{"formula": "monoclinic RbCuTe3 (001) surface", "sg": "#15", "case": "3.8-Å-thick slab", "xc": "r2SCAN+SOC", "ionization energy [eV]": 4.99}
{"formula": "In2Te5", "sg": "C2/m", "case": "sheet, 2 layers", "xc": "HSE06+D3", "ionization energy [eV]": 5.33}
{"formula": "monoclinic Tl5BiTe4 (110) surface", "sg": "#12", "case": "8.8-Å-thick slab", "xc": "GGA-PBEsol", "ionization energy [eV]": 4.53}
{"formula": "orthorhombic AgCuF3 (100) surface", "sg": "#62", "case": "5.5-Å-thick slab", "xc": "HISS", "remark": "doubtful", "ionization energy [eV]": 7.98}
{"formula": "cristobalite-type GeO2 (001) surface", "sg": "#92", "case": "10.8-Å-thick slab", "xc": "HSE", "ionization energy [eV]": 9.18}
{"formula": "monoclinic BaTa2O6 (010) surface", "sg": "#12", "case": "7.8-Å-thick slab", "xc": "r2SCAN+D3(BJ)-ATM", "ionization energy [eV]": 6.41}
{"formula": "monoclinic CoPSe (100) surface", "sg": "#14", "case": "16.6-Å-thick slab", "xc": "r2SCAN+rVV10", "ionization energy [eV]": 5.10}
{"formula": "orthorhombic NiSeO3 (100) surface", "sg": "#62", "case": "8.8-Å-thick slab", "xc": "r²SCAN", "remark": "not the ground state", "ionization energy [eV]": 7.05}
{"formula": "Bi2Sb2S3Te3", "case": "neutral V_S (next to 1 Bi and 2 Sb) in a sheet, 20-atom host supercell", "xc": "HISS", "ionization energy [eV]": 5.08}
{"formula": "tetragonal MgSO4 (110) surface", "sg": "#141", "case": "9.3-Å-thick slab", "xc": "r2SCAN+rVV10", "ionization energy [eV]": 8.28}
{"formula": "cubic RuSe2 (001) surface", "sg": "#205", "case": "9.0-Å-thick slab", "xc": "GGA-PBEsol", "ionization energy [eV]": 4.97}
{"formula": "tetragonal Sr2AlBiO6 (100) surface", "sg": "#87", "case": "5.6-Å-thick slab", "xc": "HSE", "ionization energy [eV]": 6.03}
{"formula": "In6Ga2TeSe7", "case": "two-dimensional (2D) nanosheet", "xc": "r²SCAN", "remark": "doubtful", "ionization energy [eV]": 6.02}
{"formula": "PdSeO3", "case": "two-dimensional (2D) nanosheet", "xc": "vdW-DF-C09", "ionization energy [eV]": 4.75}
{"formula": "MgZnTe2", "case": "thin film exposing the (110) face, t ≈ 11 Å, outermost Te atoms replaced with S", "xc": "GAM", "ionization energy [eV]": 5.06}
{"formula": "orthorhombic SrN6 (010) surface", "sg": "#70", "case": "11.5-Å-thick slab", "xc": "DFT-LDA", "ionization energy [eV]": 5.99}